Computed values

Formula, Space group, Method, Result
Ni5SiB, P4/mmm, DFT-r2SCAN, magnetization 0.069 T; DOS spin polarization at E_F -40 %
rhombohedral La4ON2, "R-3m, No. 166", r2SCAN+rVV10, magnetization 0.067 T; DOS spin polarization at E_F 25 %
V5MoRu4, P4/mmm, DFT-r2SCAN, magnetization 0.20 T; DOS spin polarization at E_F 66 %
monoclinic Ba8NiCu2, "C2/m, No. 12", r2SCAN+rVV10, magnetization 0.009 T; DOS spin polarization at E_F -25 %
cubic LaY12Co6, "Im-3, No. 204", DFT-r2SCAN, magnetization 0.067 T; DOS spin polarization at E_F 29 %
tetragonal NaCeSe4, "P4/nbm, No. 125", r2SCAN+rVV10, magnetization 0.077 T
rhombohedral Rb3Ce3InS8, "R-3m, No. 166", r2SCAN+rVV10, magnetization 0.017 T; DOS spin polarization at E_F 33 %
cubic Cu3MgNi4O12, "Im-3, No. 204", r2SCAN+U, magnetization 0.19 T; DOS spin polarization at E_F 100 %